Calculated properties

With r2SCAN+rVV10, we obtain for a surface Ir atom (bonded to 9 Ir, and to Cl of the adsorbate; 1.2 Å below the adsorbate-free surface's top heavy atom; one of 3 alike) beside reacted SiMe2Cl2 (split into C2H6ClSi (on Ir and O) and Cl (on Ir)) on Ir(111) slab with a p(2×2) array of O adatoms in threefold fcc positions (¼ monolayer) (coverage 0.98 per nm²) (remark: other products may be lower) a shortest Ir-Ir bond distance of 2.67 Å, a length of the longest iridium–iridium bond of 2.75 Å and a bond length between surface Ir and adsorbate Cl of 2.48 Å.